Computed values

Within DFT (r2SCAN), N$_3$NbTaV (space group P3m1) (uniaxial strain ∥ [0001]: +3%, transverse dimensions constant) (remark: doubtful) is found to have a density of states within about 0.2 eV of the Fermi level of 0.064 states/eV per atom.

Within DFT (r2SCAN), P$_2$W (space group I4/mmm) is found to have a density of states within about 0.2 eV of the Fermi level of 0.529 states/eV per atom and a mean Fermi velocity of 7.123 10⁵ m/s.

MnPdTe2 (space group P-3m1) (-0.5% uniaxial strain along [0001]) was studied in DFT-PBE, where its density of states within about 0.2 eV of the Fermi level equals 0.515 states/eV per atom, its spin polarisation near the Fermi level equals 16.01 % and its largest spin moment on one atom equals 3.421 μB.

Within r2SCAN+D3(BJ), AgPb$_3$ (space group Pm$\bar{3}$m) (same cell size and shape as AgSb$_3$) (remark: doubtful: the k-mesh, or the interpolation on it, may be too coarse) is found to have a density of states within about 0.2 eV of the Fermi level of 0.451 states/eV per atom and a mean Fermi velocity of 7.753 10⁵ m/s.

Co$_3$CuIn$_2$ (space group P$\bar{6}$m2) (under 12 GPa) was studied in WC, where its density of states within about 0.2 eV of the Fermi level equals 1.442 states/eV per atom, its spin polarisation near the Fermi level equals -70.59 % and its largest spin moment on one atom equals 1.218 μB.

Within DFT (LDA), Bi$_2$GeS$_4$ (space group R$\bar{3}$m) is found to have a density of states within about 0.2 eV of the Fermi level of 0.455 states/eV per atom.

Within WC, GdRu2 (space group Fd-3m) (+2.4% biaxial strain in the (001) plane, other dimensions held) is found to have a density of states within about 0.2 eV of the Fermi level of 1.117 states/eV per atom, a spin polarisation near the Fermi level of 20.80 % and a largest spin moment on one atom of 6.982 μB.

Within revPBE, CGe$_3$ (space group P$\bar{4}$m2) is found to have a density of states within about 0.2 eV of the Fermi level of 0.109 states/eV per atom, a shear modulus (Hill average) of 57.25 GPa, a Young's modulus (Hill average) of 139.1 GPa, an elastic constant C11 of 145.9 GPa, an elastic constant C12 of 45.10 GPa and an elastic constant C13 of 49.01 GPa.

Li (space group Im$\bar{3}$m) was studied in RPBE, where its density of states within about 0.2 eV of the Fermi level equals 0.480 states/eV per atom, its mean Fermi velocity equals 8.473 10⁵ m/s, its shear modulus (Hill average) equals 4.30 GPa, its Young's modulus (Hill average) equals 11.65 GPa, its elastic constant C11 equals 14.41 GPa and its elastic constant C12 equals 12.79 GPa. Experimentally, it has a shear modulus of 4.2 GPa (β (bcc, A2)), a Young's modulus of 11.4 GPa (β (bcc, A2)), a C11 of 14.2 GPa (298 K) and a C12 of 11.3 GPa (bcc, single crystal, 298 K, adiabatic).

Ni$_3$Sb$_2$Sn$_2$ (space group C2/m) was studied in revTPSS, where its density of states within about 0.2 eV of the Fermi level equals 0.421 states/eV per atom.

Within DFT-PBEsol, K4Cd2CS2 (space group P4/mmm) (at 2 GPa) is found to have a density of states within about 0.2 eV of the Fermi level of 0.464 states/eV per atom.

HfSe$_8$W (space group P422) was studied in RPBE, where its density of states within about 0.2 eV of the Fermi level equals 0.311 states/eV per atom.

Ga$_2$NiO$_6$Sn (space group P$\bar{6}$m2) was studied in PBE+U, where its density of states within about 0.2 eV of the Fermi level equals 0.125 states/eV per atom.

Within DFT-PBEsol, a 2D form of FeS is found to have a density of states within about 0.2 eV of the Fermi level of 0.517 states/eV per atom.

Within DFT-PBEsol, beta-AgMgSb is found to have a density of states within about 0.2 eV of the Fermi level of 0.339 states/eV per atom.

Within optB88-vdW, Be$_2$Cu (space group Fd$\bar{3}$m) is found to have a density of states within about 0.2 eV of the Fermi level of 0.157 states/eV per atom.

NbO$_2$ (space group P4$_2$/mnm) (same cell size and shape as TiO$_2$) was studied in DFT (r2SCAN), where its density of states within about 0.2 eV of the Fermi level equals 0.578 states/eV per atom.

PtCuAl (space group P3m1) was studied in DFT (r2SCAN), where its density of states within about 0.2 eV of the Fermi level equals 0.424 states/eV per atom and its mean Fermi velocity equals 7.301 10⁵ m/s.

Within DFT-PBEsol, Al$_2$IrRh (space group P4/mmm) (same cell size and shape as RhCoAl$_2$) is found to have a density of states within about 0.2 eV of the Fermi level of 0.242 states/eV per atom and a mean Fermi velocity of 4.742 10⁵ m/s.

GeNiPdSi (space group Pmc2$_1$) was studied in DFT (LDA), where its density of states within about 0.2 eV of the Fermi level equals 0.294 states/eV per atom.

Within DFT-PBEsol, GeMoSi (space group P4/mmm) (+1.5% equibiaxial strain in (001), other strain components zero) is found to have a density of states within about 0.2 eV of the Fermi level of 0.144 states/eV per atom, an energy relative to the unstrained cell of 8.802 meV/atom and a mean in-plane stress, positive in tension of 6.834 GPa.

Within DFT-PBEsol, BiCaMn$_2$Sb (space group P3m1) (remark: doubtful) is found to have a density of states within about 0.2 eV of the Fermi level of 0.325 states/eV per atom.

Al$_4$Ni (space group C2/m) (under 5 GPa) was studied in DFT-PBE, where its density of states within about 0.2 eV of the Fermi level equals 0.362 states/eV per atom.

Within rev-vdW-DF2, HgP$_2$Ru (space group R3m) (under 3 GPa) is found to have a density of states within about 0.2 eV of the Fermi level of 0.764 states/eV per atom and a mean Fermi velocity of 3.876 10⁵ m/s.